{"compound": "Nb6WMo5", "space_group": "Immm", "system": "(001) surface, 6.8 Å film", "method": "PET-MAD-S 1.6 (machine-learned potential)", "specific surface energy [J m-2]": 2.6}
{"compound": "(100)-oriented intermetallic LaAu2Zn2 surface", "space_group": "I4/mmm", "system": "6.1 Å thin film", "method": "r2SCAN+SOC", "remark": "doubtful: it includes the strain energy of another functional's geometry", "specific surface energy [J m-2]": 1.1}
{"compound": "(110)-oriented AgAsBaTe3 surface", "space_group": "P21/m", "system": "3.9 Å thin film", "method": "PBEsol", "specific surface energy [J m-2]": 0.4}
{"compound": "indium rhodium oxide (InRhO3)", "space_group": "Pnma", "system": "(100) slab, 10.8 Å thin film", "method": "HSE06", "specific surface energy [J m-2]": 1.6}
{"compound": "(101)-oriented intermetallic Mg3PtAu2 surface", "space_group": "P4/mmm", "system": "6.0 Å thin film", "method": "r2SCAN", "specific surface energy [J m-2]": 1.2}
{"compound": "(010)-oriented intermetallic ScZnSn surface", "space_group": "Pnma", "system": "4.3 Å thin film", "method": "PBEsol", "specific surface energy [J m-2]": 1.1}
{"compound": "magnesium cadmium zinc selenide (Mg2CdZn2Se5)", "space_group": "Imm2", "system": "(100) slab, 8.2 Å thin film", "method": "N12", "remark": "doubtful: it includes the strain energy of another functional's geometry", "specific surface energy [J m-2]": 0.3}
{"compound": "(100)-oriented InLi2SbSe4 surface", "space_group": "I-4m2", "system": "11.1 Å thin film", "method": "PBEsol", "specific surface energy [J m-2]": 0.2}
{"compound": "strontium platinum oxide (SrPtO3)", "space_group": "Cmcm", "system": "(110) slab, 12.2 Å thin film", "method": "r2SCAN", "specific surface energy [J m-2]": 1.6}
{"compound": "(100)-oriented ordered Rb0.5Li0.5Cl surface", "space_group": "Cmcm", "system": "8.2 Å thin film", "method": "LDA", "remark": "doubtful: it includes the strain energy of another functional's geometry", "specific surface energy [J m-2]": 0.4}
{"compound": "(11-20)-oriented AsHfPZr surface", "space_group": "P-6m2", "system": "9.2 Å thin film", "method": "HSE06", "remark": "doubtful: it includes the strain energy of another functional's geometry", "specific surface energy [J m-2]": 1.8}
{"compound": "K2CuVS4", "space_group": "Fddd", "system": "(100) surface, 4.0 Å film", "method": "PBEsol", "specific surface energy [J m-2]": 1.0}